Ti(CH3)Cl3 + HI → Ti(CH3)Cl2I + HCl (gas-phase protonolysis) | transition-state theory with Eckart tunneling on PBE0-D3(BJ)//ωB97X-D3(BJ) (remark: the same calculation in ωB97M-V missed its lab check on rates) | log10 of the rate constant in cm³ molecule⁻¹ s⁻¹ (100 °C, high-pressure limit) -19.5 | log10 of the rate constant in cm³ molecule⁻¹ s⁻¹ (200 °C, high-pressure limit) -18.1 | log10 of the rate constant in cm³ molecule⁻¹ s⁻¹ (300 °C, high-pressure limit) -17.1 | log10 of the rate constant in cm³ molecule⁻¹ s⁻¹ (400 °C, high-pressure limit) -16.4
homogeneous gas reaction in which Ru(CO)3 oxidatively adds HF to afford RuHF(CO)3 | transition-state theory with Eckart tunneling on r2SCAN-D4//ωB97X-D3(BJ) (remark: the same calculation in ωB97M-V missed its lab check on rates; overstated, as the saddle lies below the reactants; may be far slower at low pressure) | log10 of the rate constant in cm³ molecule⁻¹ s⁻¹ (100 °C, high-pressure limit) -9.6 | log10 of the rate constant in cm³ molecule⁻¹ s⁻¹ (200 °C, high-pressure limit) -10.2 | log10 of the rate constant in cm³ molecule⁻¹ s⁻¹ (300 °C, high-pressure limit) -10.6 | log10 of the rate constant in cm³ molecule⁻¹ s⁻¹ (400 °C, high-pressure limit) -11.0
homogeneous gas reaction in which RhCl(CO)2 oxidatively adds H2S to afford RhH(SH)Cl(CO)2 | transition-state theory with Eckart tunneling on r2SCAN-D4//ωB97X-D3(BJ) (remark: the same calculation in ωB97M-V missed its lab check on rates; overstated, as the saddle lies below the reactants; may be far slower at low pressure) | log10 of the rate constant in cm³ molecule⁻¹ s⁻¹ (100 °C, high-pressure limit) -9.4 | log10 of the rate constant in cm³ molecule⁻¹ s⁻¹ (200 °C, high-pressure limit) -9.4 | log10 of the rate constant in cm³ molecule⁻¹ s⁻¹ (300 °C, high-pressure limit) -9.7 | log10 of the rate constant in cm³ molecule⁻¹ s⁻¹ (400 °C, high-pressure limit) -10.2
gas-phase protolysis Cu(P(CH3)3)Cp + CH3OH → Cu(P(CH3)3)(CH3O) + CpH | transition-state theory with Eckart tunneling on ωB97M-V//ωB97X-D3(BJ) (remark: this method missed its lab check on rates) | log10 of the rate constant in cm³ molecule⁻¹ s⁻¹ (100 °C, high-pressure limit) -23.8 | log10 of the rate constant in cm³ molecule⁻¹ s⁻¹ (200 °C, high-pressure limit) -21.9 | log10 of the rate constant in cm³ molecule⁻¹ s⁻¹ (300 °C, high-pressure limit) -20.6 | log10 of the rate constant in cm³ molecule⁻¹ s⁻¹ (400 °C, high-pressure limit) -19.7
gas-phase ligand-exchange reaction AlF3 + SiCl(CH3)3 → AlClF2 + SiF(CH3)3 | transition-state theory with Eckart tunneling on PBE0-D3(BJ)//ωB97X-D3(BJ) (remark: not checked against measurements; overstated, as the saddle lies below the reactants) | log10 of the rate constant in cm³ molecule⁻¹ s⁻¹ (100 °C, high-pressure limit) -11.8 | log10 of the rate constant in cm³ molecule⁻¹ s⁻¹ (200 °C, high-pressure limit) -12.3 | log10 of the rate constant in cm³ molecule⁻¹ s⁻¹ (300 °C, high-pressure limit) -12.7 | log10 of the rate constant in cm³ molecule⁻¹ s⁻¹ (400 °C, high-pressure limit) -12.9
In(CH3O)(CH3)2 + CH3OH → In(CH3O)2(CH3) + CH4 (gas-phase protonolysis) | transition-state theory with Eckart tunneling on r2SCAN-D4//ωB97X-D3(BJ) (remark: the same calculation in ωB97M-V missed its lab check on rates) | log10 of the rate constant in cm³ molecule⁻¹ s⁻¹ (100 °C, high-pressure limit) -19.4 | log10 of the rate constant in cm³ molecule⁻¹ s⁻¹ (200 °C, high-pressure limit) -18.5 | log10 of the rate constant in cm³ molecule⁻¹ s⁻¹ (300 °C, high-pressure limit) -17.8 | log10 of the rate constant in cm³ molecule⁻¹ s⁻¹ (400 °C, high-pressure limit) -17.2
TaH(CH3)2Cl2 + H2 → TaH2(CH3)Cl2 + CH4 (gas-phase protonolysis) | transition-state theory with Eckart tunneling on CCSD(T)//ωB97X-D3(BJ) (remark: the same calculation in ωB97M-V missed its lab check on rates; its basis overbinds saddles with such heavy atoms, so the barrier is probably too low) | log10 of the rate constant in cm³ molecule⁻¹ s⁻¹ (100 °C, high-pressure limit) -25.1 | log10 of the rate constant in cm³ molecule⁻¹ s⁻¹ (200 °C, high-pressure limit) -22.5 | log10 of the rate constant in cm³ molecule⁻¹ s⁻¹ (300 °C, high-pressure limit) -20.7 | log10 of the rate constant in cm³ molecule⁻¹ s⁻¹ (400 °C, high-pressure limit) -19.5
gas-phase ligand-exchange reaction ZrF4 + SiCl4 → ZrClF3 + SiCl3F | transition-state theory with Eckart tunneling on PW6B95-D3(BJ)//ωB97X-D3(BJ) (remark: not checked against measurements; part of the path wasn't followed, so the barrier may be higher) | log10 of the rate constant in cm³ molecule⁻¹ s⁻¹ (100 °C, high-pressure limit) -20.5 | log10 of the rate constant in cm³ molecule⁻¹ s⁻¹ (200 °C, high-pressure limit) -19.3 | log10 of the rate constant in cm³ molecule⁻¹ s⁻¹ (300 °C, high-pressure limit) -18.4 | log10 of the rate constant in cm³ molecule⁻¹ s⁻¹ (400 °C, high-pressure limit) -17.8
Al(C2H5)2I + HI → Al(C2H5)I2 + C2H6 (gas-phase protonolysis) | transition-state theory with Eckart tunneling on PBE0-D3(BJ)//ωB97X-D3(BJ) (remark: the same calculation in ωB97M-V missed its lab check on rates) | log10 of the rate constant in cm³ molecule⁻¹ s⁻¹ (100 °C, high-pressure limit) -12.7 | log10 of the rate constant in cm³ molecule⁻¹ s⁻¹ (200 °C, high-pressure limit) -12.9 | log10 of the rate constant in cm³ molecule⁻¹ s⁻¹ (300 °C, high-pressure limit) -12.9 | log10 of the rate constant in cm³ molecule⁻¹ s⁻¹ (400 °C, high-pressure limit) -13.0
SiF4 + H2O2 → SiF3OOH + HF (gas-phase protonolysis) | transition-state theory with Eckart tunneling on ωB97M-V//ωB97X-D3(BJ) (remark: this method missed its lab check on rates) | log10 of the rate constant in cm³ molecule⁻¹ s⁻¹ (100 °C, high-pressure limit) -29.4 | log10 of the rate constant in cm³ molecule⁻¹ s⁻¹ (200 °C, high-pressure limit) -26.0 | log10 of the rate constant in cm³ molecule⁻¹ s⁻¹ (300 °C, high-pressure limit) -23.8 | log10 of the rate constant in cm³ molecule⁻¹ s⁻¹ (400 °C, high-pressure limit) -22.2
the gas-phase protolysis Al(C2H5)2F + HF → Al(C2H5)F2 + C2H6 | transition-state theory with Eckart tunneling on r2SCAN-D4//ωB97X-D3(BJ) (remark: the same calculation in ωB97M-V missed its lab check on rates; overstated, as the saddle lies below the reactants) | log10 of the rate constant in cm³ molecule⁻¹ s⁻¹ (100 °C, high-pressure limit) -9.4 | log10 of the rate constant in cm³ molecule⁻¹ s⁻¹ (200 °C, high-pressure limit) -9.8 | log10 of the rate constant in cm³ molecule⁻¹ s⁻¹ (300 °C, high-pressure limit) -10.3 | log10 of the rate constant in cm³ molecule⁻¹ s⁻¹ (400 °C, high-pressure limit) -10.6
gas-phase protolysis Cu(acac)2 + (CH3)2NNH2 → Cu(CH3N(CH3)NH)(acac) + Hacac, Hacac: acetylacetone (enol), acac: acetylacetonate | transition-state theory with Eckart tunneling on r2SCAN-D4//ωB97X-D3(BJ) (remark: the same calculation in ωB97M-V missed its lab check on rates) | log10 of the rate constant in cm³ molecule⁻¹ s⁻¹ (100 °C, high-pressure limit) -19.5 | log10 of the rate constant in cm³ molecule⁻¹ s⁻¹ (200 °C, high-pressure limit) -18.6 | log10 of the rate constant in cm³ molecule⁻¹ s⁻¹ (300 °C, high-pressure limit) -18.0 | log10 of the rate constant in cm³ molecule⁻¹ s⁻¹ (400 °C, high-pressure limit) -17.5
gas-phase ligand-exchange reaction SnH(CH3)3 + AlH3 → SnH2(CH3)2 + AlH2(CH3) | transition-state theory with Eckart tunneling on r2SCAN-D4//ωB97X-D3(BJ) (remark: not checked against measurements) | log10 of the rate constant in cm³ molecule⁻¹ s⁻¹ (100 °C, high-pressure limit) -15.4 | log10 of the rate constant in cm³ molecule⁻¹ s⁻¹ (200 °C, high-pressure limit) -15.0 | log10 of the rate constant in cm³ molecule⁻¹ s⁻¹ (300 °C, high-pressure limit) -14.8 | log10 of the rate constant in cm³ molecule⁻¹ s⁻¹ (400 °C, high-pressure limit) -14.5
the gas-phase ligand exchange SnCl2 + BBr3 → SnBrCl + BBr2Cl | transition-state theory with Eckart tunneling on r2SCAN-D4//ωB97X-D3(BJ) (remark: not checked against measurements; overstated, as the saddle lies below the reactants) | log10 of the rate constant in cm³ molecule⁻¹ s⁻¹ (100 °C, high-pressure limit) -13.4 | log10 of the rate constant in cm³ molecule⁻¹ s⁻¹ (200 °C, high-pressure limit) -13.7 | log10 of the rate constant in cm³ molecule⁻¹ s⁻¹ (300 °C, high-pressure limit) -13.9 | log10 of the rate constant in cm³ molecule⁻¹ s⁻¹ (400 °C, high-pressure limit) -14.1
gas-phase protolysis Pt(MeCp)(CH3)(OH)2 + H2O → Pt(MeCp)(OH)3 + CH4 | transition-state theory with Eckart tunneling on r2SCAN-D4//ωB97X-D3(BJ) (remark: the same calculation in ωB97M-V missed its lab check on rates) | log10 of the rate constant in cm³ molecule⁻¹ s⁻¹ (100 °C, high-pressure limit) -37.6 | log10 of the rate constant in cm³ molecule⁻¹ s⁻¹ (200 °C, high-pressure limit) -32.7 | log10 of the rate constant in cm³ molecule⁻¹ s⁻¹ (300 °C, high-pressure limit) -29.5 | log10 of the rate constant in cm³ molecule⁻¹ s⁻¹ (400 °C, high-pressure limit) -27.1
gas-phase ligand exchange TiHCpCl2 + SiH4 → TiH2CpCl + SiH3Cl | transition-state theory with Eckart tunneling on PBE0-D3(BJ)//ωB97X-D3(BJ) (remark: not checked against measurements) | log10 of the rate constant in cm³ molecule⁻¹ s⁻¹ (100 °C, high-pressure limit) -25.0 | log10 of the rate constant in cm³ molecule⁻¹ s⁻¹ (200 °C, high-pressure limit) -22.6 | log10 of the rate constant in cm³ molecule⁻¹ s⁻¹ (300 °C, high-pressure limit) -21.0 | log10 of the rate constant in cm³ molecule⁻¹ s⁻¹ (400 °C, high-pressure limit) -19.9
gas-phase abstraction Al(CH3CH(CH3)O)(CH3)2 + CF3 -> Al(CH3CH(CH2)O)(CH3)2 + CHF3 | transition-state theory with Eckart tunneling on ωB97M-V//ωB97X-D3(BJ) | log10 of the rate constant in cm³ molecule⁻¹ s⁻¹ (100 °C, high-pressure limit) -18.1 | log10 of the rate constant in cm³ molecule⁻¹ s⁻¹ (200 °C, high-pressure limit) -17.6 | log10 of the rate constant in cm³ molecule⁻¹ s⁻¹ (300 °C, high-pressure limit) -17.2 | log10 of the rate constant in cm³ molecule⁻¹ s⁻¹ (400 °C, high-pressure limit) -16.9
gas-phase reaction Hf(CH3)2Cp2 + SiCl(OSiH3)3 → Hf(CH3)Cp2Cl + Si(CH3)(OSiH3)3, second reactant: a molecular model of a chloride; surface modeled: silica | transition-state theory with Eckart tunneling on PBE0-D3(BJ)//ωB97X-D3(BJ) (remark: not checked against measurements; part of the path wasn't followed, so the barrier may be higher) | log10 of the rate constant in cm³ molecule⁻¹ s⁻¹ (100 °C, high-pressure limit) -32.5 | log10 of the rate constant in cm³ molecule⁻¹ s⁻¹ (200 °C, high-pressure limit) -29.4 | log10 of the rate constant in cm³ molecule⁻¹ s⁻¹ (300 °C, high-pressure limit) -27.4 | log10 of the rate constant in cm³ molecule⁻¹ s⁻¹ (400 °C, high-pressure limit) -25.9
the gas-phase protolysis SiH(N(CH3)2)3 + CH3SH → Si(N(CH3)2)3(SCH3) + H2 | transition-state theory with Eckart tunneling on PBE0-D3(BJ)//ωB97X-D3(BJ) (remark: the same calculation in ωB97M-V missed its lab check on rates) | log10 of the rate constant in cm³ molecule⁻¹ s⁻¹ (100 °C, high-pressure limit) -37.4 | log10 of the rate constant in cm³ molecule⁻¹ s⁻¹ (200 °C, high-pressure limit) -32.7 | log10 of the rate constant in cm³ molecule⁻¹ s⁻¹ (300 °C, high-pressure limit) -29.6 | log10 of the rate constant in cm³ molecule⁻¹ s⁻¹ (400 °C, high-pressure limit) -27.4
BH2Br + H2 → BH3 + HBr (gas-phase protonolysis) | transition-state theory with Eckart tunneling on ωB97M-V//ωB97X-D3(BJ) (remark: this method missed its lab check on rates) | log10 of the rate constant in cm³ molecule⁻¹ s⁻¹ (100 °C, high-pressure limit) -25.1 | log10 of the rate constant in cm³ molecule⁻¹ s⁻¹ (200 °C, high-pressure limit) -22.3 | log10 of the rate constant in cm³ molecule⁻¹ s⁻¹ (300 °C, high-pressure limit) -20.4 | log10 of the rate constant in cm³ molecule⁻¹ s⁻¹ (400 °C, high-pressure limit) -19.1
Ti(CH3)Cl3 + (CH3)2NNH2 → Ti(CH3N(CH3)NH)Cl3 + CH4 (protonolysis, gas phase) | transition-state theory with Eckart tunneling on ωB97M-V//ωB97X-D3(BJ) (remark: this method missed its lab check on rates) | log10 of the rate constant in cm³ molecule⁻¹ s⁻¹ (100 °C, high-pressure limit) -21.8 | log10 of the rate constant in cm³ molecule⁻¹ s⁻¹ (200 °C, high-pressure limit) -20.7 | log10 of the rate constant in cm³ molecule⁻¹ s⁻¹ (300 °C, high-pressure limit) -19.9 | log10 of the rate constant in cm³ molecule⁻¹ s⁻¹ (400 °C, high-pressure limit) -19.3
homogeneous gas reaction OsO4 + SiH2Cl2 → OsO3(SiH2ClO)Cl (addition route) | transition-state theory with Eckart tunneling on PBE0-D3(BJ)//ωB97X-D3(BJ) (remark: not checked against measurements; may be far slower at low pressure) | log10 of the rate constant in cm³ molecule⁻¹ s⁻¹ (100 °C, high-pressure limit) -28.9 | log10 of the rate constant in cm³ molecule⁻¹ s⁻¹ (200 °C, high-pressure limit) -25.8 | log10 of the rate constant in cm³ molecule⁻¹ s⁻¹ (300 °C, high-pressure limit) -23.7 | log10 of the rate constant in cm³ molecule⁻¹ s⁻¹ (400 °C, high-pressure limit) -22.2
Nb(CH3O)Cl4 + CH3OH → Nb(CH3O)2Cl3 + HCl (gas-phase protonolysis) | transition-state theory with Eckart tunneling on PW6B95-D3(BJ)//ωB97X-D3(BJ) (remark: the same calculation in ωB97M-V missed its lab check on rates; overstated, as the saddle lies below the reactants) | log10 of the rate constant in cm³ molecule⁻¹ s⁻¹ (100 °C, high-pressure limit) -14.7 | log10 of the rate constant in cm³ molecule⁻¹ s⁻¹ (200 °C, high-pressure limit) -14.7 | log10 of the rate constant in cm³ molecule⁻¹ s⁻¹ (300 °C, high-pressure limit) -14.7 | log10 of the rate constant in cm³ molecule⁻¹ s⁻¹ (400 °C, high-pressure limit) -14.6
the gas-phase ligand exchange Sn(N(CH3)2)4 + Si2H6 → SnH(N(CH3)2)3 + CH3N(CH3)SiH2SiH3 | transition-state theory with Eckart tunneling on ωB97M-V//ωB97X-D3(BJ) (remark: not checked against measurements) | log10 of the rate constant in cm³ molecule⁻¹ s⁻¹ (100 °C, high-pressure limit) -20.2 | log10 of the rate constant in cm³ molecule⁻¹ s⁻¹ (200 °C, high-pressure limit) -19.1 | log10 of the rate constant in cm³ molecule⁻¹ s⁻¹ (300 °C, high-pressure limit) -18.4 | log10 of the rate constant in cm³ molecule⁻¹ s⁻¹ (400 °C, high-pressure limit) -17.8